First-principles data

Formula  Symmetry  System  Functional  Electronic DOS in a window of about ±0.4 eV centered on the Fermi energy [states/eV per atom]
TaZn2Al5  C2/m  Ni substituting for Zn, 12.5% Ni  GGA-PBEsol  0.376
Nb₄WC₂N₃  P-6m2, #187  Bi_W, 1 in 4  HSE  0.348
WMoSTe₃  Pm, #6  V_Mo⁰ (8-fold site), 24-atom cell  r2SCAN+rVV10  0.424
MgYAg6  C2/m  Pb substituting for Ag (next to 8 Ag, 3 Mg and 1 Y), 4.17% Pb  GGA-PBEsol  0.363